First-principles data

According to PBE0-D3(BJ) on r2SCAN+rVV10 geometries, the reaction Si-Si + HCl → Si-Cl + H-Si of one molecule with one Si-Si bond in hydrogenated amorphous silicon carbide (a-SiC:H, 42 at.% H, Si40C44H60 cell) (one typical scissile bond of 2.4 Å, first coordination shell of the attacked Si: 1 H, 1 C, 2 Si, of the leaving Si: 3 C, 1 Si at 89°, 111° and 119° from the bond) (remark: the glass is a bond-switching model) has a calculated band gap Eg at Γ of the pristine host (no molecule present) of 4.57 eV, a calculated band gap Eg of the simulation cell (Γ point, pre-reactive complex) of 4.58 eV and a calculated zone-center band gap of the reacted supercell of 4.59 eV.